Crystal	Space group	System	Method	Lattice strain perpendicular to the (001) planes [%]
TaNO	I41md	-4.5% biaxial strain in the (001) plane	r2SCAN meta-GGA	7.075
tetragonal K2TeBr4I2	I4/m	under biaxial strain of -3% in the (001) plane	r2SCAN meta-GGA	2.284
K2AgSbO4	I-4	-1% biaxial strain in the (001) plane	r2SCAN meta-GGA	1.588
Al4P3As	P-4m2	+1% biaxial strain in the (001) plane	r2SCAN meta-GGA	-0.983